| crystal | symmetry | system | method | result | lab value |
|---|---|---|---|---|---|
| monoclinic molybdenum tungsten oxide (Mo3WO12) | Cm | P = 6 GPa | DD-r²SCANH | theoretical direct band gap 2.765 eV | - |
| orthorhombic rubidium scandium chloride (RbSc2Cl7) | Cmmm | (001)-plane biaxial strain: -1.5% | GW (G0W0 from HSE06) | theoretical direct band gap 5.444 eV | - |
| orthorhombic barium cadmium sulfide (BaCd2S3) | Immm | - | HSEsol | theoretical direct band gap 1.807 eV | - |
| triclinic Au2InAsS4 | P1 | fixed InAu2AsSe4 cell | LDA+SOC | theoretical direct band gap 1.233 eV | - |
| monoclinic strontium bismuth oxide (SrBi2O4) | C2/m | - | HISS | theoretical direct band gap 3.297 eV | - |
| tetragonal Al3NAs2 | I-4m2 | P = 4 GPa | HSE | theoretical direct band gap 1.088 eV | - |
| orthorhombic B2NP | Pmn21 | -1.5% strain applied along the [010] axis | PBEsol+D3 | theoretical direct band gap 0.634 eV | - |
| SrBaO4 | C2/m | - | r²SCAN+rVV10 | theoretical direct band gap 2.871 eV | - |
| hexagonal WSi2 | - | - | GW (G0W0 from HSE06) | theoretical direct band gap 0.915 eV | - |
| MgHgBeS3 | Imm2 | -4.5% biaxial strain in the (001) plane | GGA-PBEsol | theoretical direct band gap 1.444 eV | - |
| Bi4As2Se3 | P-3m1 | -3% uniaxial strain along [1-100], other dimensions held | r²SCAN+D3(BJ) | theoretical direct band gap 0.435 eV | - |
| monoclinic ZnAg2SiSSe3 | Cm | (100) plane strained biaxially by -2.4%, remaining dimensions unchanged | DD-r²SCANH | theoretical direct band gap 2.119 eV | - |
| rhombohedral ZnBe3SeTe3 | R3m | - | HSEsol | theoretical direct band gap 2.387 eV | - |
| monoclinic potassium gallium aluminum oxide (K2GaAlO4) | P2/m | - | r²SCAN | theoretical direct band gap 4.763 eV | - |
| cubic barium titanium oxide (Ba6TiO8) | Fm-3m | - | HSEsol | theoretical direct band gap 3.317 eV | - |
| rock-salt PbSe | Fm-3m | +2.4% biaxial strain in the (110) plane, other dimensions held | HSE12 | theoretical direct band gap 1.085 eV; energy relative to the unstrained structure 12.11 meV per atom; direction-averaged in-plane stress σ_ip (positive for tension) 2.613 GPa | unstrained PbSe (rocksalt, Fm-3m): smallest direct gap = 0.29 eV (300 K) |